low-cristobalite SiO2 (101) facet terminated by single silanols at 4.9/nm², adsorbed product of the step O-InMe2* → O-In(CH2)* + CH4 (earlier: InMe3 binds at O-H and loses Me as CH4), coverage 0.61 per nm² by r²SCAN on r²SCAN+rVV10 geometries (remark: the product may have lower forms) → shift of the vacuum level by the adsorbate (relative to the adsorbate-free surface) 0.15 eV
fluorinated monoclinic HfO2(001), with 7.6 bridging F per nm², reacted MoF6 (split into F5Mo (on Hf and O) and F (on Hf)), coverage 0.95 per nm² by r²SCAN on r²SCAN+rVV10 geometries (remark: one of several forms of this termination; the surface is metastable, as it has a lower form; other products may be lower) → shift of the vacuum level by the adsorbate (relative to the adsorbate-free surface) 0.37 eV